Relaxed structures from a DFT study of the aqueous cleavage of the Ga-N bond of Ga(OH)2(H2O)-NH2 (a cluster model of GaN) by HF; 3 further explicit waters

They can include metastable forms and fragments. Learned potentials proposed many of the starting structures.

The reactants' complex (1 F, 1 Ga, 13 H, 1 N and 6 O atoms, singlet), relaxed in B3LYP-D4 in a continuum of water:
22
pbc="F F F"
O -0.382 -1.881 -1.017
Ga -0.365 -0.032 -0.971
O 1.363 0.611 -1.066
O -1.235 0.697 0.502
N -1.425 0.693 -2.505
F -1.765 3.031 0.508
O 0.268 -0.21 2.613
O 2.488 0.914 1.371
O 0.27 -2.748 1.48
H -1.262 -2.233 -1.223
H 1.918 0.094 -1.669
H -1.522 2.023 0.51
H -0.775 0.426 1.337
H -1.427 1.72 -2.504
H -1.045 0.392 -3.409
H 0.053 -2.486 0.547
H 1.096 0.204 2.273
H 0.311 -1.141 2.287
H 2.582 1.866 1.522
H 2.115 0.833 0.453
H 1.144 -3.162 1.43
H -2.404 0.389 -2.47
